crystal	symmetry	system	functional	longest S bond length in the first coordination shell [Å]	lattice strain Δd/d0 of the (001) planes [%]
SnPbSTe	Pmm2, no. 25	-1% isotropic strain within the (001) plane	DFT (LDA)	3.011	0.869
Cd6S2SeTe3	Cm	+1% biaxial strain in the (001) plane	DFT (LDA)	2.560	-1.232